When the lanthanum cobalt nickel arsenide La2Co3NiAs4 (space group No. 115) is calculated with r²SCAN + SOC, the orbital moment μL of La for spins parallel to the c axis is -0.005 μB and the lanthanum orbital moment m_orb for S ∥ a is -0.005 μB.
We ran r²SCAN + SOC on intermetallic Mn3Fe (space group No. 123) and found that its orbital moment μL of Fe for spins parallel to the c axis is 0.034 μB and its iron orbital moment m_orb for S ∥ a is 0.046 μB.
We ran r²SCAN + SOC on intermetallic HfMnCo2 (space group No. 123) and found that its orbital moment μL of Hf for spins parallel to the c axis is -0.022 μB, its orbital moment μL of Mn for spins parallel to the c axis is 0.008 μB, its hafnium orbital moment m_orb for S ∥ a is -0.021 μB and its manganese orbital moment m_orb for S ∥ a is 0.012 μB.
We ran r²SCAN + SOC on Zr6MnAg (space group I4/mmm) and found that its orbital moment μL of Mn for spins parallel to the c axis is 0.004 μB and its Mn orbital moment for magnetization along [1 −1 0] is -0.010 μB.